formula & space group & theory & remark & E$_{mix}$ (ref. YCuO$_2$ and InCuO$_2$, both R-3m) [meV atom⁻¹] \\
\hline
Cu$_3$InY$_2$O$_6$ & C2/m, #12 & TPSS & doubtful: it includes the strain energy of another functional's geometry & 22.11 \\